Simulation summary

[r2SCAN+rVV10 with independent particles and HSE06's gap, at long wavelengths] tetragonal BaO2 (#139): long-wave birefringence by independent particles = 0.141, long-wave refractive index by independent particles = 1.82 [measured: refractive index = 1.85 (at 589 nm, greatest principal value)]
[r2SCAN meta-GGA] wurtzite GaP (P63mc): density = 4.13 g/cm³, energy above competing phases = 10 meV/atom, cohesive energy = 3.63 eV/atom [measured: GaP (cubic -43m, F-43m): density = 4130 kg/m³; GaP (sphalerite, F-43m): cohesive energy = 3.677 eV per atom (atomization enthalpy at 298 K, emf)]
[r2SCAN meta-GGA] NaMg4Tl4Pb (P4/m): net magnetic moment = 0.0 μB per atom
[HSE06 hybrid DFT] chalcopyrite ZnGeP2 (#122): formation energy = -0.3 eV per atom [measured: formation enthalpy = -0.251 eV/atom]
[r2SCAN+rVV10] Te3 Ti1 (#11): net magnetic moment = 0.0 μB per atom
[DFT (PBEsol)] Ba1 Be1 La2 O5 (#140): density = 6.79 g/cm³
[r2SCAN+rVV10] Hf1 S2 (#29): calculated least direct gap = 1.74 eV
[r2SCAN meta-GGA] Eu1 K1 S2 (#166): density = 3.87 g/cm³, energy above competing phases = 22 meV/atom, cohesive energy = 4.09 eV/atom, states at Fermi level = 0.66 per eV per atom
[r2SCAN meta-GGA] huntite-type TmAl3(BO3)4: largest coupling of a longitudinal thickness vibration = 2.1 %, largest longitudinal piezoelectric strain coefficient = 5.0 pC/N, largest longitudinal piezoelectric stress coefficient = 0.89 C/m², largest transverse coefficient e31,f of a clamped film = 1.45 C/m², largest longitudinal piezoelectric voltage coefficient = 52.0 mV m/N, largest harvesting figure e31,f²/ε = 24.0 GPa
[HSE06 hybrid DFT] Mg1 O6 Sn2 Sr1 (#146): calculated band gap = 4.1 eV
[r2SCAN meta-GGA] 3C-SiC (F-43m): depth of absorption at 30.4 nm by TDDFT = 49.5 nm, depth of absorption at 58.4 nm by TDDFT = 9.7 nm, reflectance at 30.4 nm by TDDFT = 0.80 %, reflectance at 58.4 nm by TDDFT = 44.9 %
[r2SCAN+rVV10] Cl1 N3 Pb1 (#11) (remark: without LO-TO splitting): highest zone-center phonon frequency = 2097 cm⁻¹